{"formula": "amorphous Al2O3 with 7.2 OH per nm²", "case": "reaction OH* + PhCOOH → C7H5O2* + H2O (PhCOOH = benzoic acid), 1.11 nm² cell, gas at 10 Pa", "xc": "transition-state theory on HSE06-D3(BJ)//r²SCAN+rVV10", "remark": "r2SCAN+rVV10 missed its lab check on sticking probabilities; a lower path may exist; an unconfirmed saddle; one patch of a glass that a learned potential made; the slab has a lower form; with estimated vibrations", "log10 of the reverse rate constant in s⁻¹ at 250 °C": 12.1, "base-10 logarithm of the reactive sticking coefficient, 250 °C": 0.0}
{"formula": "polar orthorhombic (space group No. 29) ZrO2 with Sc on 6.25% of cation sites, compensating V_O on 1.56% and uncompensated V_O on 1.56% of O sites", "case": "all stresses relaxed to zero, one SQS model Zr30Sc2O62, homogeneous (not domain-wall) switching with polar and spacer layers swapped", "xc": "DFT (PBEsol)", "remark": "the same calculation in r2SCAN+rVV10 missed its lab check; real films switch at far lower fields", "intrinsic switching field from the maximum slope of the energy path, forward [MV/cm]": 8.3, "backward intrinsic coercive field (maximum-slope estimate from the switching path) [MV/cm]": 6.6}
{"formula": "perovskite BaTiO3 with 3 Sn for Ti in 8 formula units", "case": "one quasi-random cell, stress-free, space group Cm, pseudocubic axes a ≤ b ≤ c, single domain at 0 K and fixed strain", "xc": "DFT (PBEsol)", "remark": "the same calculation in r2SCAN+rVV10 missed its lab check; the cell is polar, so this may be a frozen ferroelectric's response", "effective k value along a over ±1 MV/cm": 33.5, "field-induced polarization along a at 1 MV/cm (stiffer sense) [μC cm⁻²]": 2.76, "energy stored per unit volume at 1 MV/cm along a, in the less easily polarised sense [J/cm³]": 1.36, "a-axis polarisation induced by a field of 1 MV/cm in the more polarisable sense [μC cm⁻²]": 3.01, "energy-storage density W at E = 1 MV/cm (E ∥ a, softer sense) [J/cm³]": 1.53}
{"formula": "F on O's site in amorphous In-Ga oxide (In:Ga = 1:5)", "case": "at an O site originally bonded to Ga at 1.84 Å, Ga at 1.84 Å, Ga at 1.92 Å, Fermi level at the conduction band minimum, against ½F2 and ½O2", "xc": "HSE06 (relaxed in HSE06)", "remark": "a learned potential made the glass; not checked against measurements; one site in one model", "defect formation energy E^f[X^q] for q = +1 [eV]": 0.78, "defect formation energy E^f[X^q] for q = -1 [eV]": 1.10}
{"formula": "the reaction RhO(MeCp)* → RhO* + (MeCp)* on Rh(111)", "xc": "rev-vdW-DF2", "remark": "this method puts whole depositions too far uphill", "ΔEr (each adsorbed species calculated separately) [eV]": 0.19}
{"formula": "mixed H/F-terminated Si(100)-(2×1), made from the one-H-per-dimer-atom surface by replacing 1.7 H per nm² with F", "case": "reaction H(surface) + HF(g) → F(surface) + H2(g), 1.18 nm² surface cell", "xc": "rev-vdW-DF2//r²SCAN+rVV10", "remark": "r2SCAN+rVV10 missed its lab check on metals", "mean energy change of the reaction on going from zero to this coverage [eV]": -0.98, "coverage-averaged reaction energy, 0.8 nm⁻² → this coverage [eV]": -0.98}
{"formula": "the gas-phase reaction MoCl5 + H2O → MoCl4(OH) + HCl", "xc": "r²SCAN-D4//PBE0-D3(BJ)", "remark": "not checked against measurements; the barrier from the reactants' complex may be much higher", "ΔH‡ (298 K), one step, relative to separated reactants [kJ/mol]": 5.6}
{"formula": "gaseous SiMe3(OMe)⁺", "case": "doublet, cation of: methoxytrimethylsilane", "xc": "ωB97X-D3(BJ)", "min. Si-C distance (centre to ligand) [Å]": 1.834, "maximum Si–C distance (central atom to ligand) [Å]": 2.165, "d(Si–O) [Å]": 1.603, "smallest carbon–silicon–carbon angle [°]": 101, "max. bond angle C-Si-C [°]": 121, "θ_min(C–Si–O) [°]": 96}
{"formula": "gas-phase reaction Hf(NHEt)(NMe2)3 → HfH(NMe2)3 + HN=CHMe", "xc": "ωB97M(2)//PBE0-D3(BJ)", "remark": "not checked against measurements", "enthalpy of reaction at 298 K [kJ/mol]": 181.7}
{"formula": "formation of SiHF2* and an adsorbed fluorine atom from SiHF3* on silicon-terminated C49-type TiSi2(021) (Miller indices for a < c < b)", "xc": "harmonic transition-state theory on RPBE//rev-vdW-DF2", "log10 kf(200 °C) in s⁻¹": 2.3, "log10 kf(300 °C) in s⁻¹": 3.9, "log10 kf(400 °C) in s⁻¹": 5.0, "log10 kb (s⁻¹ per site, unit coverages) at 300 °C": 5.7, "base-10 logarithm of the reactive sticking coefficient at 300 °C": -12.0}
{"formula": "the gas-phase reaction [GeBr2]2 → 2 GeBr2", "xc": "a collision-limit estimate on r²SCAN-D4//PBE0-D3(BJ)", "remark": "not checked against measurements", "log10 of an upper bound on the high-pressure rate constant in s⁻¹ at 200 °C": 9.6, "log10 of an upper bound on the high-pressure rate constant in s⁻¹ at 300 °C": 11.2, "log10 of an upper bound on the high-pressure rate constant in s⁻¹ at 400 °C": 12.3}
{"formula": "AlN", "case": "Li substitutional on Al", "xc": "r2SCAN meta-GGA", "remark": "the spin is unsure", "no. of unpaired e⁻ (charge +4)": 0.0, "no. of unpaired e⁻ (charge 0)": 2, "no. of unpaired e⁻ (charge -1)": 1, "no. of unpaired e⁻ (charge -2)": 0.0}